compound & system & method & remark & result \\
\hline
aqueous cleavage of the Si-O bond of SiF2-O in the ring SiF2O(SiH2O)3 (a cluster model of SiO2) by OH⁻ & 1 M etchant, 3 more waters treated explicitly, associative channel & r²SCAN-D4/SMD//B3LYP-D4 & this method missed its lab check & activation free energy at 25 °C (largest rise from the reactants or any earlier minimum) 55.6 kJ mol⁻¹; common logarithm of the transition-state theory (TST) rate per bond per second in 1 molar etchant at 25 °C 3.1 \\
H3O⁺-assisted cleavage of the Ge–O bond by HF in water for the Ge(OH)2F-OGe(OH)3 cluster model of GeO2 & associative reaction path, 1 M etchant as a preformed complex, 3 added explicit waters & r²SCAN-D4/SMD//B3LYP-D4 & this method missed its lab check & activation free energy at 25 °C (largest rise from the reactants or any earlier minimum) 29.0 kJ mol⁻¹; per-bond log10 TST rate (rate in s⁻¹) for 1 M preassociated etchant at T = 25 °C 7.7 \\
H3O⁺-mediated acid hydrolysis of Si(OH)2F-F at the silicon–fluorine bond in aqueous media & 1 M etchant, 3 more waters treated explicitly, associative channel & r²SCAN-D4/SMD//B3LYP-D4 & this method missed its lab check; probably too high, as the hydronium must stay beside the bond & activation free energy at 25 °C (largest rise from the reactants or any earlier minimum) 80.3 kJ mol⁻¹; common logarithm of the transition-state theory (TST) rate per bond per second in 1 molar etchant at 25 °C -1.3 \\
Si–Si bond cleavage by aqueous HF2⁻ at the (111)-like Si(OH)-Si corner site of the H-terminated Si10 cage cluster & 1 M etchant, 3 more waters treated explicitly, associative channel & PBE0-D3(BJ)/SMD//B3LYP-D4 & this method missed its lab check & activation free energy at 25 °C (largest rise from the reactants or any earlier minimum) 76.7 kJ mol⁻¹; common logarithm of the transition-state theory (TST) rate per bond per second in 1 molar etchant at 25 °C -0.7 \\